Computed values

formula	symmetry	method	volume-specific absorption cross-section σ$_{abs}$/V of a small sphere in H₂O (400–700 nm) [μm²/μm³]	volume-specific absorption cross-section σ$_{abs}$/V of a small sphere in H₂O (700–1350 nm) [μm²/μm³]
Ca$_3$Mg$_2$Pt$_3$	P6$_3$/mcm	r2SCAN meta-GGA	27	5.1
Rh$_6$PtCu	C2/m	r2SCAN meta-GGA	7.1	1.4
Ba$_2$MgAu	Amm2	r2SCAN meta-GGA	43	5.5
La$_2$PdAg	P2$_1$/m	r2SCAN meta-GGA	23	7.3
Ti$_2$CuH$_2$	I4/mmm	r2SCAN meta-GGA	18	5.7
MgTaCoRu	F$\bar{4}$3m	r2SCAN meta-GGA	9.3	4.2
La$_3$Au$_4$Ga$_7$	C2/m	r2SCAN meta-GGA	18	3.8
Zr$_3$SnN	Cmcm	r2SCAN meta-GGA	16	5.7
AgGe$_2$Te$_4$	P$\bar{4}$2m	r2SCAN+rVV10	10	6.2
LaCuSi	I41md	r2SCAN meta-GGA	17	6.4
Mn$_2$Co$_2$Pd$_2$GaAl	P$\bar{4}$m2	r2SCAN meta-GGA	16	9.0
HfZr2Rh5	Pbam	r2SCAN meta-GGA	11	3.9
Ba$_2$Pd$_3$SnSb$_4$	P$\bar{4}$m2	r2SCAN+rVV10	19	7.7
La$_2$PdPt$_4$Sn$_3$	P$\bar{4}$m2	r2SCAN meta-GGA	22	7.1
CaGaBi$_2$	P4/mmm	r2SCAN+rVV10	13	2.3
Sc$_2$NSe	R$\bar{3}$m	r2SCAN meta-GGA	14	12
Ti$_3$IrSe$_6$	R$\bar{3}$	r2SCAN meta-GGA	16	8.5
TaNbWMn	P4mm	r2SCAN meta-GGA	10	4.3
MgZr$_2$Rh$_2$	Immm	r2SCAN meta-GGA	13	5.6
Sc$_2$AuAl$_3$	Pmm2	r2SCAN meta-GGA	17	5.5
orthorhombic SrLaNi2Ge4	Amm2	r2SCAN meta-GGA	17	8.4
LaPd4Au	Cmmm	r2SCAN meta-GGA	16	4.2
Y3Mg3RhPd2	P-62m	r2SCAN meta-GGA	23	5.2
Pt$_{12}$In$_3$Al	P4/mmm	r2SCAN meta-GGA	12	4.1
SrP3	C2/m	r2SCAN meta-GGA	6.0	0.94
Sc$_2$Mg$_2$Zn	I4/mmm	r2SCAN meta-GGA	22	4.4
Nb3CuN	Cmcm	r2SCAN meta-GGA	13	4.2
α-ThSi2-type AmSi$_2$	-	r2SCAN meta-GGA	16	4.5
Ti$_3$CoAl$_3$Si$_2$	P$\bar{6}$2m	r2SCAN meta-GGA	12	4.2
LaUBe$_{26}$	F432	r2SCAN meta-GGA	14	7.4
Sc2MgC	R-3m	r2SCAN meta-GGA	25	7.6
BaIr$_2$In$_2$	I4/mmm	r2SCAN meta-GGA	17	5.0